{"compound": "Al on In's site near the interface of amorphous Al2O3 on amorphous In3GaZn2O8", "system": "0.1 Å into the amorphous Al2O3 from interface 1, at a site bonded to 5 O", "method": "HISS", "remark": "one site in one model; involves a charge at which the stack's own anions bond to each other; the same calculation in HSE06 missed its lab check", "(+2/0) charge transition level above the a-In₃GaZn₂O₈ VBM [eV]": 1.51}
{"compound": "Hf-site Ga near the a-HfO₂/a-In₃GaZn₂O₈ interface", "system": "6-coordinated site (all O) in amorphous HfO₂, 5.8 Å away from interface 2", "method": "r2SCAN", "remark": "one site in one model; a metastable level in HSE06; the same calculation in HSE06 missed its lab check", "(0/-1) charge transition level above the a-In₃GaZn₂O₈ VBM [eV]": 0.25}